tetragonal CrO2(110) grown on cubic SiC2N4(100) by r²SCAN+rVV10 → shortest film–substrate distance 1.63 Å, interface dipole -1.67 eV
hexagonal Ru(10-10) grown on tetragonal ZnCN2(100) by r²SCAN+rVV10 → shortest film–substrate distance 1.97 Å, interface dipole 0.45 eV